DFT results

| formula | case | functional | remark | ΔEm for migration in the (0 0 1) plane [eV] |
|---|---|---|---|---|
| 4H-silicon carbide | Ag hopping between interstitial positions, +1 charge state | CCSD(T) embedded in RPA+ | this method missed its lab check | 0.47 |